HfO2 [Pca21], Co migration by the interstitial mechanism, path: the lowest for long-range travel along one line, charge +3 | DFT (r2SCAN) (remark: a change of spin could lower the barrier; the supercell may bias an open shell's anisotropy; not checked against measurements) | slope of the migration barrier with tensile biaxial strain in the (001) plane 79 meV/% | slope of the migration barrier with tensile strain under uniaxial stress along [100] 65 meV/%
bixbyite In2O3 [Ia-3], Ru migration by the interstitial mechanism, path: the lowest for long-range travel, charge +2 | hybrid DFT (HSE06) (remark: a change of spin could lower the barrier; the supercell may bias an open shell's anisotropy; not checked against measurements) | slope of the migration barrier with tensile biaxial strain in the (001) plane (minimum over orientations) -170 meV/% | slope of the migration barrier with tensile biaxial strain in the (001) plane (maximum over orientations) -59 meV/% | slope of the migration barrier with tensile strain under uniaxial stress along [110] (minimum over orientations) -96 meV/% | slope of the migration barrier with tensile strain under uniaxial stress along [110] (maximum over orientations) 28 meV/%
4H-carborundum [No. 186], diffusion of the Bi_{Si}-V_{Si} complex, path: the lowest for long-range travel within one plane, charge +1 | DFT (r2SCAN) (remark: a rival form or path lies close; the supercell may bias an open shell's anisotropy; not checked against measurements) | slope of the migration barrier with tensile biaxial strain in the (001) plane -337 meV/% | slope of the migration barrier with tensile strain under uniaxial stress along [100] (minimum over orientations) -203 meV/% | slope of the migration barrier with tensile strain under uniaxial stress along [100] (maximum over orientations) -30 meV/%
wurtzite gallium(III) nitride [No. 186], diffusion of interstitial Ni, path: the lowest for long-range travel within one plane, charge +2 | DFT (PBEsol) (remark: a rival form or path lies close; the supercell may bias an open shell's anisotropy; not checked against measurements) | slope of the migration barrier with tensile biaxial strain in the (001) plane -56 meV/% | slope of the migration barrier with tensile strain under uniaxial stress along [100] (minimum over orientations) -38 meV/% | slope of the migration barrier with tensile strain under uniaxial stress along [100] (maximum over orientations) 19 meV/%